Calculated properties

## orthorhombic Ba$_{2}$AlInO$_{5}$ in #42
r²SCAN+D3(BJ) results
remark: doubtful: the cell and its end members may not have kept one structure
mixing enthalpy with respect to I$\bar{4}$2m Ba$_{2}$In$_{2}$O$_{5}$ and I$\bar{4}$2m Ba$_{2}$Al$_{2}$O$_{5}$: -11.01 meV per atom